the aqueous cleavage of the Si-Si bond of Si(SiH3)2(OH)-SiH3 (a cluster model of silicon) by H2F3⁻, 3 further explicit waters, etchant at 1 mol/L, associative path; r2SCAN-D4/SMD//B3LYP-D4 (remark: this method missed its lab check); overall free-energy barrier ΔG‡ (25 °C, largest climb from the reactants or any earlier minimum): 75.9 kJ/mol; log10 of the per-bond transition state theory rate in s⁻¹ at 25 °C in 1 M etchant: -0.5
aqueous cleavage of the Si-O bond of Si(CH3)3-OSiH3 (a cluster model of a low-k organosilicate) by HO2⁻ (keeping its O-O bond), plus 3 explicit H2O, etchant conc. 1 M, proceeding associatively; ωB97M-V/C-PCM//B3LYP-D4 (remark: this method missed its lab check); overall free-energy barrier ΔG‡ (25 °C, largest climb from the reactants or any earlier minimum): 61.3 kJ/mol; log10 of the per-bond transition state theory rate in s⁻¹ at 25 °C in 1 M etchant: 2.1
Si–N bond cleavage by aqueous OH⁻ in the silicon nitride cluster model SiH(OH)₂-NHSiH₃, plus 3 explicit H2O, etchant conc. 1 M, proceeding associatively; ωB97M-V/C-PCM//B3LYP-D4 (remark: this method missed its lab check; ωB97M-V's Si-N barriers are far below those from measured etch rates); overall free-energy barrier ΔG‡ (25 °C, largest climb from the reactants or any earlier minimum): 47.5 kJ/mol; log10 of the per-bond transition state theory rate in s⁻¹ at 25 °C in 1 M etchant: 4.5
aqueous-phase reaction of HF₂⁻ with SiH₂(OH)-SiH₃ (Si cluster model) that breaks the Si-Si bond, with 3 extra explicit water molecules and 1 M etchant, via an associative route other than the lowest route identified; PBE0-D3(BJ)/SMD//B3LYP-D4 (remark: this method missed its lab check); overall free-energy barrier ΔG‡ (25 °C, largest climb from the reactants or any earlier minimum): 67.8 kJ/mol
Si–O bond cleavage in the silicon oxynitride cluster model Si(NH₂)₃-OSiH₃ by HF₂⁻ in aqueous solution, with 3 extra explicit water molecules and 1 M etchant, via an associative route other than the lowest route identified; ωB97M-V/SMD//B3LYP-D4 (remark: this method missed its lab check); overall free-energy barrier ΔG‡ (25 °C, largest climb from the reactants or any earlier minimum): 93.0 kJ/mol
the aqueous cleavage of the Ge-H bond of GeH(GeH3)2-H (a cluster model of germanium) by OH⁻ with N(CH3)4⁺, 3 further explicit waters, etchant at 1 mol/L, its parts already together, direct path with no adduct; PBE0-D3(BJ)/SMD//B3LYP-D4 (remark: this method missed its lab check; rough, as its top isn't a saddle; ωB97M-V's barriers for Ge and SiGe are far above those from measured etch rates); overall free-energy barrier ΔG‡ (25 °C, largest climb from the reactants or any earlier minimum): 111.5 kJ/mol; log10 k (Eyring, per bond, k in s⁻¹, 25 °C, 1 M preassociated etchant): -6.7
the aqueous cleavage of the Si-O bond of Si(OSiH3)F2-OSiH3 (a cluster model of SiO2) by two HF, 3 further explicit waters, etchant at 1 mol/L, its parts already together, an alternative to the lowest path found, associative path; r2SCAN-D4/SMD//B3LYP-D4 (remark: this method missed its lab check); overall free-energy barrier ΔG‡ (25 °C, largest climb from the reactants or any earlier minimum): 44.8 kJ/mol
oxidation of the Si–H bond in the silicon cluster model Si(SiH₃)F₂–H by HO₂⁻ in aqueous solution, extra explicit H2O: 3, etchant: 1 mol/L, reaction type: multistep oxidation; LC-ωPBE-D3(BJ)/SMD//B3LYP-D4 (remark: this method missed its lab check); overall free-energy barrier ΔG‡ (25 °C, largest climb from the reactants or any earlier minimum): 89.2 kJ/mol; log10 of the per-bond transition state theory rate in s⁻¹ at 25 °C in 1 M etchant: -2.8